{"formula": "MoRu2IrAl2", "sg": "I4mm", "xc": "DFT (PBEsol)", "B0 [GPa]": 258}
{"formula": "C2H3CuClN", "sg": "P21/m", "case": "on the lattice of C2H3AuClN", "xc": "rVV10", "calculated electronic band gap [eV]": 3.12}
{"formula": "Cu2HgPbTe4", "sg": "I-42m", "xc": "HSE06 hybrid DFT", "volume per atom [Å³ per atom]": 31.2}
{"formula": "TaPd2Zn", "sg": "P4/mmm, no. 123", "xc": "DFT (PBEsol)", "in-plane ρ0 × λ (⊥ c) [10⁻¹⁶ Ω m²]": 8.973, "product of resistivity and electron mean free path along the c direction [10⁻¹⁶ Ω m²]": 10.66, "ν_VRH": 0.317, "longitudinal sound speed in the polycrystalline material [km/s]": 4.833, "polycrystalline transverse sound velocity [km/s]": 2.502, "Debye temperature (elastic) [K]": 340.1}
{"formula": "VZnSe2", "sg": "P-4m2, no. 115", "xc": "MS-B86bl", "total magnetic moment per atom [μB/atom]": 0.00}
{"formula": "Fr2Tl2I3Br", "sg": "Pm, no. 6", "case": "+1% uniaxial strain along [001]", "xc": "HSE06 hybrid DFT", "lowest optical phonon frequency at Γ (imaginary shown as negative) [1/cm]": 12.53}
{"formula": "Ir2CoNi", "sg": "C2/m, no. 12", "case": "+1.5% uniaxial strain along [100]", "xc": "PBEsol+DMFT", "largest long-lived d-shell local moment in the paramagnetic state [Bohr magnetons]": 0.844, "largest equal-time local magnetic moment of any d shell [Bohr magnetons]": 1.649, "m*/m_band": 1.769}
{"formula": "ZnN", "sg": "F-43m", "xc": "HSE06 hybrid DFT", "volume per atom [Å³ per atom]": 11.8}
{"formula": "ThSi2-type BaGe2", "xc": "DFT (PBEsol)", "bulk resistivity at room temperature [micro-ohm cm]": 113.3}
{"formula": "TaVSn", "sg": "Imma, no. 74", "case": "on the lattice of TaVGa", "xc": "rVV10", "density of states N(E) averaged over approximately EF ± 0.2 eV [states/eV per atom]": 0.726}
{"formula": "HfSeH2", "sg": "R3m, no. 160", "xc": "r2SCAN meta-GGA", "remark": "doubtful", "me* [m_0]": 0.32}
{"formula": "Hg3SSe2", "sg": "I-4m2, no. 119", "case": "on the lattice of Cd3SSe2", "xc": "DFT-LDA", "remark": "without LO-TO splitting", "highest optical phonon frequency at Γ [1/cm]": 248}
{"formula": "Be3Zn3S5Se", "sg": "P3m1, no. 156", "case": "+2% biaxial strain in the (0001) plane, other dimensions held", "xc": "r2SCAN meta-GGA", "strain energy [meV/atom]": 8.139, "mean in-plane normal stress in the tension-positive convention [GPa]": 3.572}
{"formula": "ScAu4Sn", "sg": "F-43m, no. 216", "xc": "PET-MAD-S 1.6 (machine-learned potential)", "volume per atom [Å³ per atom]": 19.8}
{"formula": "CaInAuAl", "sg": "Cmc21, no. 36", "xc": "r²SCAN+SOC", "volume per atom [Å³ per atom]": 21.6}
{"formula": "Al2BN2P", "sg": "Imm2, no. 44", "xc": "DFT (PBEsol)", "reciprocal of the direction-averaged inverse hole effective mass [m_0]": 0.445, "Voigt–Reuss–Hill shear modulus [GPa]": 104.8, "E_Hill [GPa]": 263.7, "ν_VRH": 0.258, "calculated Vickers hardness (empirical relation) [GPa]": 15.82}
{"formula": "W2NbSb", "sg": "P42/mmc, no. 131", "case": "on the lattice of Ta2NbSb", "xc": "HSE06 hybrid DFT", "calculated electronic band gap [eV]": 0.00}
{"formula": "NbIO4F2", "sg": "P1", "xc": "DFT-LDA", "remark": "doubtful: it includes the strain energy of another functional's geometry", "ΔE_mix vs. Cc IO2F and Cc NbO2F [meV/atom]": -3.103}
{"formula": "MnCuPt8", "sg": "P4/m, no. 83", "xc": "PBEsol+DMFT", "remark": "not the ground state", "largest long-lived d-shell local moment in the paramagnetic state [Bohr magnetons]": 3.926, "largest equal-time local magnetic moment of any d shell [Bohr magnetons]": 4.034}
{"formula": "Sr2ZrTiO6", "sg": "C2/m", "case": "-1.6% biaxial strain in the (001) plane", "xc": "r²SCAN+D3(BJ)-ATM", "volume per atom [Å³ per atom]": 12.6}
{"formula": "Zr2Cu3", "sg": "P4/nmm, no. 129", "xc": "r2SCAN meta-GGA", "remark": "doubtful: two programs disagree under PBEsol", "c-axis lattice parameter [Å]": 14.88}
{"formula": "Ba4PI4Br", "sg": "C2/m, no. 12", "case": "+1.6% biaxial strain in the (100) plane", "xc": "r²SCAN+D3(BJ)-ATM+SOC", "calculated electronic band gap [eV]": 2.03}
{"formula": "L12 TiAl3", "sg": "Pm-3m, no. 221", "xc": "PBEsol+DMFT", "largest long-lived d-shell local moment in the paramagnetic state [Bohr magnetons]": 0.159, "largest equal-time local magnetic moment of any d shell [Bohr magnetons]": 1.656, "m*/m_band": 1.130}
{"formula": "Mg2SeTe", "sg": "R3m, no. 160", "xc": "r2SCAN meta-GGA", "calculated electronic band gap [eV]": 2.37}
{"formula": "Fe2Pd3Cu", "sg": "P4/mmm, no. 123", "case": "on the lattice of Fe2Pd3Au", "xc": "SevenNet-l3i5 (machine-learned potential)", "remark": "without LO-TO splitting", "highest optical phonon frequency at Γ [1/cm]": 346}
{"formula": "FeNO2F6", "sg": "Cmmm, no. 65", "case": "at 6 GPa", "xc": "r²SCAN+D3(BJ)", "volume per atom [Å³ per atom]": 10.2}
{"formula": "FePb2", "sg": "I4/mcm, no. 140", "xc": "HSE06 hybrid DFT", "density of states N(E) averaged over approximately EF ± 0.2 eV [states/eV per atom]": 0.474, "near-EF spin polarization [%]": -17.44, "largest on-site spin moment [Bohr magnetons]": 3.215}
{"formula": "YRhPtPd", "sg": "Pmmm, no. 47", "xc": "r2SCAN meta-GGA", "density of states N(E) averaged over approximately EF ± 0.2 eV [states/eV per atom]": 1.024, "average vF [10⁵ m/s]": 3.436, "ħω_p (directional average) [eV]": 4.997, "⟨ρλ⟩ (orientational average) [10⁻¹⁶ Ω m²]": 8.182}
{"formula": "PdFeOTe", "sg": "P4/nmm", "case": "-0.5% uniaxial strain along [110]", "xc": "HSE06 hybrid DFT", "remark": "doubtful: it relaxed to a cell whose proportions differ from the given one's by over 8%", "density of states N(E) averaged over approximately EF ± 0.2 eV [states/eV per atom]": 0.277, "near-EF spin polarization [%]": -1.68, "largest on-site spin moment [Bohr magnetons]": 3.785, "strain energy [meV/atom]": 0.310, "uniaxial stress (tension positive) [GPa]": -1.183}
{"formula": "Ta4NiCo", "sg": "I422, no. 97", "xc": "DFT (PBEsol)", "lowest optical phonon frequency at Γ (imaginary shown as negative) [1/cm]": 72.32}
{"formula": "CsRbHg2Bi2", "sg": "P4mm, no. 99", "xc": "DFT-LDA", "remark": "without LO-TO splitting", "highest optical phonon frequency at Γ [1/cm]": 107}
{"formula": "Mg3PBr3", "sg": "Pm, no. 6", "xc": "DFT (PBEsol)", "formation enthalpy [eV per atom]": -1.17}